First-principles data

atomic I on Cl-precovered Ru(0001) (7.9 Cl/nm²) (1.02 nm² cell) was studied in rev-vdW-DF2, where its net Bader charge on the adsorbate equals -0.06 e, its work function change on adsorption equals 0.14 eV and its highest harmonic wavenumber of the adsorbate equals 134 cm-1.